Computed values

* MgCdGe2P4 [I-4, No. 82]: r²SCAN+rVV10 lattice thermal conductivity along the a axis at room temperature from the Boltzmann transport equation with r2SCAN 13.90 W/(m K), κ_ph(300 K) parallel to b from the Peierls–Boltzmann equation at the r²SCAN level 13.90 W/(m K), c-axis phonon thermal conductivity κ_ph at room temperature (Boltzmann transport equation, r²SCAN meta-GGA) 12.83 W/(m K), Λ_50 at room temperature (phonon BTE, r2SCAN) 291.1 nm, isotopically pure average lattice thermal conductivity at room temperature (r2SCAN, BTE) 14.21 W/(m K), r2SCAN BTE 4ph share of heat-carrying phonon scattering at room temperature 8.9 %
* Tl3VSe4 [I-43m, No. 217]: HSE06 calculated direct band gap 2.31 eV
* CsRbSnS3 [C2/m, No. 12]: ensemble Monte Carlo (on r²SCAN's valleys corrected by HSE06) percentage fall in electron velocity from its maximum on doubling the field 9 %, maximum electron drift velocity 0.556 10⁷ cm/s, electric field to reach 90% of the maximum electron drift velocity 180 kV/cm, electron mobility parallel to the electric field (Monte Carlo) 39 cm² V⁻¹ s⁻¹, average carrier energy for electrons under a 100 kV/cm applied field 0.060 eV, average electron velocity over the first 50 nm at 100 kV/cm 0.34 10⁷ cm/s
* RhCu2Ga7 [P4/mnc]: r²SCAN, from the optical spectrum ω_p,intra 3.73 eV
* BaAu2SnS4 [C222_1, No. 20]: r²SCAN+rVV10 magnetic moment 0.00 Bohr magnetons per atom
* RbCuMnS2 [Cmme, No. 67]: r2SCAN bulk modulus B_0 38 GPa
* SrTi(AsO4)2 [C2/m], (101) surface: r2SCAN γ_surf 0.60 J m⁻²
* hcp Li [P63/mmc]: G₀W₀@r²SCAN τ_e at 2 eV (G₀W₀) 2.82 fs, electron IMFP at 2 eV (G0W0) 2.2 nm, electron IMFP at 5 eV (G0W0) 0.9 nm, quasihole lifetime at 2 eV from one-shot GW 1.8 fs, hole IMFP at 2 eV (G0W0) 1.3 nm
* (105) Sc5SbS4 surface [Immm, No. 71]: r2SCAN WF 3.11 eV
* Tb4Se5 [I4/m]: anisotropic Eliashberg theory in r²SCAN anisotropic Migdal–Eliashberg critical temperature T_c calculated with r²SCAN 0.1 K
* Re7Ni9 [I4/mmm]: r²SCAN+DMFT at 600 K with a fixed double counting sensitivity of the electrical resistivity to a factor-of-ten decrease in the assumed scattering rate 83 %
* SrZn2As2 [P-3m1, No. 164], temperature: 300, mass of: Sr, mass: 300.0: Boltzmann equation in r²SCAN, with Sr's mass set to 300 Γ_4ph/Γ_total of heat-carrying phonons at room temperature (r2SCAN, BTE, mass of one element changed) 6.4 %, Λ_50 at room temperature (phonon BTE, r2SCAN, mass of one element changed) 70.1 nm, κ_L along a at room temperature (BTE, r2SCAN, one element's mass modified) 3.99 W/(m K), r2SCAN lattice thermal conductivity κ_lat in the b direction at room temperature from the Boltzmann transport equation with one element's mass altered 3.99 W/(m K), r²SCAN Boltzmann transport lattice thermal conductivity κ_lat along c at room temperature with an artificial mass for one element 3.04 W/(m K)
* Ti2Tc3 [I4/mmm, No. 139]: r2SCAN product λ⟨ω²⟩ of EPC constant and mean square phonon frequency in r2SCAN, with any SOC correction 134 meV², logarithmic average phonon frequency ω_log in r2SCAN, including any spin-orbit correction 23.3 meV
* K2MnS2 [Ibam, No. 72]: Boltzmann equation in r²SCAN+rVV10 relative coherence contribution to the lattice thermal conductivity at room temperature (BTE, r2SCAN) 9.69 %, r2SCAN Boltzmann-equation mean phonon linewidth relative to frequency at room temperature 3.00 %
* In2V2O7 [C2/m, No. 12]: HSE06, on the structure from r²SCAN+U ion-clamped dielectric constant 7.98
* Mn2GeS4 [Pnma]: r2SCAN shear modulus μ 30 GPa, Young's modulus E 77 GPa
* La3BiO7 [Cmcm, No. 63]: Boltzmann equation in r²SCAN relative coherence contribution to the lattice thermal conductivity at room temperature (BTE, r2SCAN) 14.86 %, lattice thermal conductivity anisotropy ratio κ_max/κ_min at room temperature (BTE, r2SCAN) 1.69, lowest principal lattice thermal conductivity at room temperature from the phonon Boltzmann equation with r2SCAN force constants 2.43 W/(m K), r2SCAN Boltzmann-equation mean phonon linewidth relative to frequency at room temperature 4.53 %, mean κ_lat at room temperature obtained by solving the phonon Boltzmann equation with r2SCAN force constants 3.19 W/(m K)
* Ba2InO3Cl [P4/nmm, No. 129], temperature: 600, bands: hse06, carriers: holes, doping: 19: phonons at Γ and the response to a field (r²SCAN) static dielectric constant used in AMSET 19.1, polar phonon effective energy ħω_eff 37 meV
* trirutile-type Li2TiF6: r²SCAN0 calculated direct band gap 8.14 eV, crystal density 3.13 g/cm³, decomposition energy (negative if stable) -51 meV atom⁻¹
* Ba6RhPt2 [Pnnm, No. 58]: r2SCAN calculated band gap E_g 0.00 eV
* CaMg4Ga2 [P42/mnm]: linear response in r²SCAN electron-phonon mass enhancement parameter λ 0.55
* LaCo3Ga2 [P6/mmm, No. 191]: r2SCAN average volume per atom 15.5 A^3/atom
* Li5YS4 [P2/m, No. 10]: r2SCAN shear modulus μ 32 GPa, Young's modulus E 79 GPa
* BiSb3F20 [C2]: r²SCAN+D4 average volume per atom 13.8 A^3/atom
* Na3BS3 [C2/c, No. 15]: r²SCAN+rVV10 crystal density 2.09 g/cm³, decomposition energy (negative if stable) -67 meV atom⁻¹, E_coh 3.83 eV atom⁻¹
* NaBiO2 [C2/c]: HSE06 with independent particles HSE06 high-frequency dielectric constant in the independent-particle approximation 4.55, optical absorption coefficient at 248 nm (HSE06 bands) 40.56 per μm
* InAsSe [Pm, No. 6], wavelength: 850, thickness: 600, diameter: 5, bias: 1.2, gap: HSE06, bands: hse06: a photodiode's simulation (drift-diffusion, with HSE06's gap and carriers and r²SCAN+rVV10's spectrum) (remark: for evenly absorbed light, since the calculation absorbs none) photodetector bandwidth 10.97 GHz, saturation photocurrent density 3017.2 A/cm²
* MgAuF5 [P-1, No. 2]: r2SCAN E_form -2.31 eV atom⁻¹
* Pd2As [Cmc2_1, No. 36]: r2SCAN proportion of the positive part of the thermal expansion coefficient α at room temperature cancelled by phonons with Grüneisen parameter γ < 0, from the r2SCAN functional 24 %, mean linear thermal expansion coefficient at room temperature within the full quasi-harmonic approximation (r2SCAN) 7.1 10⁻⁶/K
* Sc2HCl2 [P-3m1, No. 164]: r2SCAN photon-energy span of the optically clear window above the lowest-lying plasmon mode 0.25 eV, energy width of the hyperbolic regime 0.27 eV, C* value in CIELAB colour space 52, L* 73, CIELAB red–green component -25, CIE 1976 colour parameter b* 45
* Mn5Ga [Cmmm, No. 65]: r2SCAN shear modulus μ 55 GPa, Young's modulus E 134 GPa
* Na5AgI4 [I4/mmm, No. 139]: r²SCAN+rVV10 crystal density 3.79 g/cm³, decomposition energy (negative if stable) 100 meV atom⁻¹, E_coh 2.55 eV atom⁻¹